DFT results

rutile SnO$_2$, point defect $\mathrm{Cr_{Sn}}$, charge -1, spin 3/2, about D2h symmetry, nucleus: Cr with 6 O at 2.02 to 2.03 Å, part of the defect and with the most spin by DD-PBE0 on HSE06 geometries -> N↑ − N↓ in the atom's Voronoi cell 2.874 electrons
rutile TiO$_2$, point defect $\mathrm{Ru_{Ti}}$, charge 0, spin 1, about D2h symmetry, nucleus: Ti with 6 O at 1.91 to 1.99 Å, 2.93 Å from the atom with the most spin, mean of 2 alike by r2SCAN on HSE06 geometries -> N↑ − N↓ in the atom's Voronoi cell -0.005 electrons